formula & space group & case & method & remark & formation energy [eV] \\
\hline
Co2Sb & P4/nmm & neutral Sb vacancy, 24-atom cell, Co-rich & GGA-PBEsol & - & 2.96 \\
reidite (ZrSiO$_4$) & I4$_1$/a & neutral Si antisite on the Zr site, 24-atom cell, μ$_i$ = μ$_i$(pure element) & PET-OMat-S (machine-learned potential) & - & 6.16 \\
Li$_4$Rh$_2$ZnPb & R3m & neutral Zn antisite on the Li site (site 4 of 4), 32-atom cell, μ$_i$ = μ$_i$(pure element) & DFT-LDA & doubtful: it includes the strain energy of another functional's geometry & -0.18 \\
ordered Ge$_{0.75}$Si$_{0.25}$O$_2$ & P2/m & neutral Ge vacancy (site 2 of 2), 48-atom cell, μ$_i$ = μ$_i$(pure element) & PET-OMat-S (machine-learned potential) & - & 11.08 \\
Pb$_4$SnSe$_2$Te$_3$ & Cm & neutral Pb vacancy (site 2 of 4), 30-atom cell, μ$_i$ = μ$_i$(pure element) & GGA-PBEsol & - & 1.77 \\
ordered Ga$_{0.625}$Al$_{0.375}$Se & P3m1 & neutral Al vacancy (site 1 of 3), 48-atom cell, μ$_i$ = μ$_i$(pure element) & MACE-MPA-0 (machine-learned potential) & doubtful: it includes the strain energy of another functional's geometry & 1.87 \\
Zr$_2$Ni & I4/mcm & neutral Ni vacancy, 24-atom host supercell, Ni-rich regime & DFT-LDA & - & 2.05 \\
C49 HfSi2 & Cmcm & neutral Hf vacancy, 30-atom cell, Hf-rich & GGA-PBEsol & - & 3.17 \\